DFT results

Within r2SCAN with semicore states, an O atom (bonded to 1 In, 1 Ga and 1 Zn at 1.81 to 2.13 Å) in low-density non-crystalline InGaZnO4 (mass density 5.53 g/cm³) (defect-free, melt-quenched sample 4) (remark: such values missed their lab check; a learned potential made the glass; the sign means little, as η is near 1) is found to have a nuclear quadrupole coupling constant C_Q of ¹⁷O of 2.56 MHz.